Computed values

When AgAlGeSe2S2 [C2] is calculated with DFT-HSE06, the energy of mixing from AgAlGeSe4 and AgAlGeS4 in the I-4 structure is 3.625 meV/atom.
We ran WC on AlAgGeSeS3 [P1] and found that its energy of mixing from AgAlGeSe4 and AgAlGeS4 in the I-4 structure is 1.980 meV/atom.